Calculated properties

Sr2GaAlSe5 in Cmc21, V_Al center by HSE06 (remark: further charges may be stable) -> transition level above valence band (-2/-3) 1.27 eV, transition level below conduction band (-2/-3) 1.00 eV
BeCN2 in I-4m2, interstitial H by r²SCAN with HSE06 band edges -> transition level above valence band (0/-1) 2.42 eV, transition level below conduction band (0/-1) 2.59 eV
M-YTaO4, Y_Ta center by r²SCAN with HSE06 band edges (remark: further charges may be stable) -> transition level above valence band (-1/-2) 1.60 eV, transition level below conduction band (-1/-2) 4.12 eV
Ba3Al2F12 in Pnnm, S on F's site, site 4g at 0.04 0.86 0 by HSE06 (remark: further charges may be stable) -> transition level above valence band (+3/+1) 2.09 eV, transition level below conduction band (+3/+1) 7.12 eV, transition level above valence band (+1/0) 3.93 eV, transition level below conduction band (+1/0) 5.28 eV, transition level above valence band (0/-1) 4.89 eV, transition level below conduction band (0/-1) 4.33 eV
La3AgSiSe7 in P63, Se_Si center by r²SCAN with HSE06 band edges -> transition level above valence band (-1/-2) 1.58 eV, transition level below conduction band (-1/-2) 0.78 eV
ZnBeTe2 in Pmn21, Li on Zn's site by r²SCAN+rVV10 with HSE06 band edges -> transition level above valence band (0/-1) 0.06 eV, transition level below conduction band (0/-1) 2.51 eV
α-Li5AlO4, Al_Li center, 8c (0.1, 0.14, 0.13) by HSE06 (remark: further charges may be stable) -> transition level above valence band (+2/+1) 5.04 eV, transition level below conduction band (+2/+1) 1.58 eV, transition level above valence band (+1/0) 5.50 eV, transition level below conduction band (+1/0) 1.13 eV
Ag2MgGeS4 in I-4, N_S center by DD-RSH-CAM -> transition level above valence band (0/-1) 1.23 eV, transition level below conduction band (0/-1) 1.85 eV
M-TbTaO4, Tb_i center by r²SCAN with HSE06 band edges (remark: further charges may be stable; 4f levels left out) -> transition level above valence band (+3/+2) 3.71 eV, transition level below conduction band (+3/+2) 2.00 eV, transition level above valence band (+2/+1) 4.07 eV, transition level below conduction band (+2/+1) 1.63 eV, transition level above valence band (+1/0) 4.73 eV, transition level below conduction band (+1/0) 0.98 eV
Mg2Ge3O8 in C2/m, Mg vacancy by r²SCAN with HSE06 band edges -> transition level above valence band (-1/-2) 2.42 eV, transition level below conduction band (-1/-2) 2.89 eV
h-BN, As_N center by r²SCAN+rVV10 with HSE06 band edges -> transition level above valence band (+1/0) 0.80 eV, transition level below conduction band (+1/0) 4.72 eV, transition level above valence band (0/-1) 4.94 eV, transition level below conduction band (0/-1) 0.58 eV
Cu2HgSnS4 in I-42m, Cu_Hg center by r²SCAN with HSE06 band edges -> transition level above valence band (0/-1) 0.04 eV, transition level below conduction band (0/-1) 0.65 eV
tetragonal SrSnO3, Li_Sr center by DD-RSH-CAM -> transition level above valence band (+1/0) 1.32 eV, transition level below conduction band (+1/0) 3.50 eV, transition level above valence band (0/-1) 1.84 eV, transition level below conduction band (0/-1) 2.97 eV
Sr2BN2F in Pnma, V_Sr center, 4c (0.18, 0.25, 0.52) by r²SCAN with HSE06 band edges (remark: further charges may be stable) -> transition level above valence band (-1/-2) 1.26 eV, transition level below conduction band (-1/-2) 2.48 eV
Rb2CdCl4 in I4/mmm, interstitial H by r²SCAN+rVV10 with HSE06 band edges -> transition level above valence band (+1/-1) 3.20 eV, transition level below conduction band (+1/-1) 1.39 eV
ferroelectric orthorhombic HfO2, Lu_Hf center by r2SCAN (remark: the host may rearrange around Lu_Hf(+1)) -> transition level above valence band (+1/0) -0.11 eV